Computed values

[DFT-r2SCAN] FeCoSi (space group P-3m1): density = 7.41 g/cm3, energy relative to the most stable decomposition products = 38 meV/atom, cohesive energy per atom = 5.04 eV per atom, density of states at the Fermi level = 0.21 per eV per atom
[HSE06, with r2SCAN's spin-orbit correction] ordered Ga0.75Al0.25N (space group Pm): theoretical photodiode band gap = 3.72 eV
[DFT-r2SCAN] MgSn (space group P4/mmm): bulk modulus K = 51 GPa
[DFT-r2SCAN] Ba5Ga5Bi (space group P-6m2): density = 5.98 g/cm3, energy relative to the most stable decomposition products = 16 meV/atom, cohesive energy per atom = 3.10 eV per atom, density of states at the Fermi level = 0.23 per eV per atom
[DFT-r2SCAN] Ti4Fe (space group I4/m): bulk modulus K = 115 GPa
[DFT-r2SCAN] Ba2Mg3F10 (space group C2/m): optical dielectric constant = 2.24, frequency of the lowest-lying optic mode at the zone centre = 52 cm⁻¹, highest zone-centre vibrational frequency including the LO shift = 570 cm⁻¹
[DFT-r2SCAN] Ag2Ga2TeSe3 (space group C2): shear modulus = 17 GPa, elastic modulus (E) = 47 GPa
[an index that was given by hand] SrIrAs2 (space group Cmcm), gap: HSE06, wavelength: 248, period: 100, width: 30, height: 150 (remark: with an index that was given by hand): extinction ratio of the wire grid at 248 nm = 25.3 dB, WGP transmittance at 248 nm = 45 %, optical constant n of the film at a wavelength of 248 nm = 1.77, 248 nm k value of the film = 2.15